DFT results

AM05 run on SrAuAg (space group No. 2) finished: D(E) averaged from about 0.4 eV below to about 0.4 eV above EF = 0.352 states/eV per atom
DFT-HSE06 run on SrAg2PbGe (space group No. 5) finished: D(E) averaged from about 0.4 eV below to about 0.4 eV above EF = 0.263 states/eV per atom
DFT-PBEsol run on GdSc4 (space group No. 139) finished: D(E) averaged from about 0.4 eV below to about 0.4 eV above EF = 1.709 states/eV per atom, max. atomic spin moment ms = 7.147 Bohr magnetons
DFT-HSE06 run on Ti3Ag (space group No. 223) finished: D(E) averaged from about 0.4 eV below to about 0.4 eV above EF = 0.742 states/eV per atom, highest zone-center phonon frequency of the computed cell = 309.2 cm⁻¹
HSEsol run on CrAu5 (space group No. 65), (001) biaxial strain, ε = -1.5% finished: D(E) averaged from about 0.4 eV below to about 0.4 eV above EF = 0.215 states/eV per atom, max. atomic spin moment ms = 4.051 Bohr magnetons, strain energy = 3.215 meV per atom, average in-plane stress (σxx + σyy)/2 (tensile > 0) = -1.874 GPa
DFT-r2SCAN run on ordered Cr2Al0.5In0.5B2 (space group No. 12) finished: D(E) averaged from about 0.4 eV below to about 0.4 eV above EF = 0.623 states/eV per atom, highest zone-center phonon frequency of the computed cell = 895.7 cm⁻¹, mixing energy relative to Cr2AlB2 and Cr2InB2 in the Cmmm structure = 36.97 meV per atom
WC run on CrIr3 (space group No. 221) finished: D(E) averaged from about 0.4 eV below to about 0.4 eV above EF = 0.772 states/eV per atom, spin polarization near EF = 37.09 %, max. atomic spin moment ms = 1.629 Bohr magnetons
PBEsol+SOC run on TaVPt2 (space group No. 69) finished: D(E) averaged from about 0.4 eV below to about 0.4 eV above EF = 0.771 states/eV per atom
HSE06+D3(BJ) run on Ti4S5Te3 (space group P3m1) finished: D(E) averaged from about 0.4 eV below to about 0.4 eV above EF = 0.304 states/eV per atom
DFT-HSE06 run on Ta4Cu2Ni (space group No. 65) finished: D(E) averaged from about 0.4 eV below to about 0.4 eV above EF = 0.672 states/eV per atom, highest zone-center phonon frequency of the computed cell = 305.2 cm⁻¹, mixing energy relative to Ta4Cu3 and Ta4Ni3 in the P6/mmm structure = 23.95 meV per atom
DFT-HSE06 run on Rh10SnPb (space group C2/m), -1% uniaxial strain along [100] finished: D(E) averaged from about 0.4 eV below to about 0.4 eV above EF = 0.774 states/eV per atom, strain energy = 0.902 meV per atom, uniaxial stress (+ tensile, − compressive) = -1.964 GPa
DFT-HSE06 run on Ta8CuRuRh2 (space group No. 139), same cell size and shape as Zr8CuRuRh2 finished: D(E) averaged from about 0.4 eV below to about 0.4 eV above EF = 0.663 states/eV per atom
vdW-DF-C09 run on HfTi2Ir9 (space group P-3m1) finished: D(E) averaged from about 0.4 eV below to about 0.4 eV above EF = 0.704 states/eV per atom
DFT-PBEsol run on YGa2 (space group No. 194), same cell size and shape as CaGa2 finished: D(E) averaged from about 0.4 eV below to about 0.4 eV above EF = 0.436 states/eV per atom, highest zone-center phonon frequency of the computed cell = 215.8 cm⁻¹, orientationally averaged unscreened plasma frequency = 4.985 eV, Drude plasma frequency for light polarized in the basal plane = 4.691 eV, bare c-axis plasma frequency ωp,c = 5.527 eV, directionally averaged resistivity–mean free path product = 14.28 10⁻¹⁶ Ω m²
DFT-PBEsol run on ordered Ta1.5Nb2.5Pt (space group No. 38) finished: D(E) averaged from about 0.4 eV below to about 0.4 eV above EF = 1.023 states/eV per atom, VRH shear modulus G = 54.62 GPa, Young's modulus (Voigt–Reuss–Hill average) = 150.8 GPa, highest zone-center phonon frequency of the computed cell = 231.8 cm⁻¹, mixing energy relative to Ta4Pt and Nb4Pt in the Fmmm structure = 2.204 meV per atom, Poisson's ratio (Hill) = 0.380
WC run on V2FeW (space group P4/mmm) finished: D(E) averaged from about 0.4 eV below to about 0.4 eV above EF = 0.907 states/eV per atom, highest zone-center phonon frequency of the computed cell = 336.7 cm⁻¹
AM05 run on Sc2MnFeAu8 (space group No. 139) finished: D(E) averaged from about 0.4 eV below to about 0.4 eV above EF = 0.540 states/eV per atom, spin polarization near EF = -30.69 %, max. atomic spin moment ms = 4.072 Bohr magnetons
vdW-DF2 run on TaNbC (space group P-1) finished: D(E) averaged from about 0.4 eV below to about 0.4 eV above EF = 0.382 states/eV per atom
MS1 run on Hf3TaNb2Au2 (space group No. 107) finished: D(E) averaged from about 0.4 eV below to about 0.4 eV above EF = 0.901 states/eV per atom, mixing energy relative to Ta2NbAu and Hf2NbAu in the P4/mmm structure = -2.111 meV per atom
rVV10 run on Ge2Te3 (space group No. 162) finished: D(E) averaged from about 0.4 eV below to about 0.4 eV above EF = 0.515 states/eV per atom
SCAN+rVV10 run on ZrPtSe2Te2 (space group No. 8) finished: D(E) averaged from about 0.4 eV below to about 0.4 eV above EF = 0.203 states/eV per atom
DFT-r2SCAN run on Ag2In (space group No. 63) finished: D(E) averaged from about 0.4 eV below to about 0.4 eV above EF = 0.277 states/eV per atom
DFT-HSE06 run on ordered ScMoSn0.75Ge0.25 (space group No. 107), same cell size and shape as Sc4Nb4Sn3Ge finished: D(E) averaged from about 0.4 eV below to about 0.4 eV above EF = 0.648 states/eV per atom
vdW-DF-C09 run on La3Y3Au4Zn2 (space group No. 139) finished: D(E) averaged from about 0.4 eV below to about 0.4 eV above EF = 0.823 states/eV per atom
DFT (LDA) run on In5AlN3P3 (space group No. 156) finished: D(E) averaged from about 0.4 eV below to about 0.4 eV above EF = 0.067 states/eV per atom
DFT-r2SCAN run on Ti8PbGe3 (space group No. 44) finished: D(E) averaged from about 0.4 eV below to about 0.4 eV above EF = 0.741 states/eV per atom, mixing energy relative to Ti2Ge and Ti2Pb in the P63/mmc structure = 23.99 meV per atom
MS-PBEl run on Zr5Al (space group No. 65) finished: D(E) averaged from about 0.4 eV below to about 0.4 eV above EF = 1.085 states/eV per atom
DFT-PBEsol run on AlRh2Ni (space group No. 123) finished: D(E) averaged from about 0.4 eV below to about 0.4 eV above EF = 1.006 states/eV per atom, highest zone-center phonon frequency of the computed cell = 365.8 cm⁻¹
LDA (VWN) run on Ni4CuAgAl6 (space group C2/m) finished: D(E) averaged from about 0.4 eV below to about 0.4 eV above EF = 0.312 states/eV per atom
HISS run on ordered NbS0.75Se1.25 (space group No. 156), +1.2% uniaxial strain parallel to [1-100] finished: D(E) averaged from about 0.4 eV below to about 0.4 eV above EF = 0.606 states/eV per atom
r2SCAN-L run on TiMo3S6Te2 (space group No. 156), (0001) biaxial strain, ε = -1.5% finished: D(E) averaged from about 0.4 eV below to about 0.4 eV above EF = 0.174 states/eV per atom
DFT-r2SCAN run on Ni3PdZn8 (space group No. 221) (remark: doubtful) finished: D(E) averaged from about 0.4 eV below to about 0.4 eV above EF = 0.378 states/eV per atom